{"formula": "MgCo2", "sg": "Fd-3m, no. 227", "case": "tetrahedral spin order", "xc": "GGA-PBEsol", "magnetic moment [μB/atom]": 0.00}
{"formula": "La2YIn3S6", "sg": "C2/m", "xc": "r²SCAN", "CBM effective mass [m0]": 0.84}